Within DFT (PBEsol), the band of the O-H stretch of weakly hydrogen-bonded OH bonded to Si (one mode per cell) at the reacting site before the step O-HfCl3* + H → O-HfCl2* + HCl (earlier: HfCl4 binds at O-H and loses Cl as HCl) on α-cristobalite SiO$_{2}$(101) slab bearing 4.9 single silanols (≡Si-OH) per square nanometer of surface (1.6 nm² supercell) (remark: such values missed their lab check in r2SCAN+rVV10) is found to have a harmonic vibrational frequency of 3578 cm^-1.